First-principles data

AlFeP2S6, freestanding sheet, -1.2% uniaxial strain along a shortest lattice vector | DFT-PBEsol | EA: 4.32 eV
SnPbSSe, sheet, +1.5% biaxial strain in its plane | DFT (LDA) (remark: doubtful) | EA: 3.23 eV
molybdenum diselenide, freestanding sheet, -3% biaxial strain in its plane | DFT-PBEsol | EA: 3.81 eV
ordered In0.5Ga0.5S, freestanding sheet, on the lattice of InGaSe2 | r2SCAN+SOC (remark: doubtful) | EA: 4.78 eV
Cu2WS2Se2, freestanding sheet, -0.8% biaxial strain in its plane | HSEsol (remark: doubtful) | EA: 4.08 eV
antimony oxybromide, freestanding sheet, on the lattice of VOBr | DFT-PBEsol | EA: 5.10 eV
ordered W0.5Mo0.5Te2, freestanding sheet, -0.8% biaxial strain in its plane | DFT-PBE | EA: 3.61 eV
ScSbSeTe2, sheet | DFT-PBE (remark: doubtful) | EA: 4.29 eV
In5GaSe6, sheet, +1.2% biaxial strain in its plane | rVV10 | EA: 4.84 eV
ZrSSe, freestanding sheet | DFT (LDA) (remark: doubtful) | EA: 5.37 eV
In2TeSe, sheet | DFT-PBEsol (remark: doubtful) | EA: 4.43 eV
CoIrCl6, sheet | HSE03 | EA: 5.08 eV
ordered Hf0.5Ti0.5S2, freestanding sheet, on the lattice of HfTiSe4 | DFT-HSE06 | EA: 5.32 eV
SnO, sheet | DFT-PBE | EA: 2.36 eV
ScInSb2S6, freestanding sheet | DFT-PBE (remark: doubtful) | EA: 4.81 eV
boron nitride, freestanding sheet | PBE+D4 | EA: 1.27 eV
HfZrS2Se2, freestanding sheet, -1% biaxial strain in its plane | DFT-PBEsol | EA: 5.26 eV
Bi2As2SeTe5, freestanding sheet | DFT-HSE06 (remark: doubtful) | EA: 4.16 eV
molybdenum dioxide, freestanding sheet | DFT-HSE06 | EA: 5.73 eV
BiInSe3, freestanding sheet, +3.6% uniaxial strain in its plane, at right angles to a shortest lattice vector, other dimensions held | DFT (LDA) | EA: 5.46 eV
WO2, sheet | PBE0@PBE | EA: 4.17 eV
GeSnSe4, sheet | DFT (LDA) | EA: 5.71 eV
PtZrSSe3, freestanding sheet, -0.75% biaxial strain in its plane | DFT-PBE (remark: doubtful) | EA: 4.81 eV
SnZnSSe, freestanding sheet | DFT (LDA) (remark: doubtful) | EA: 4.93 eV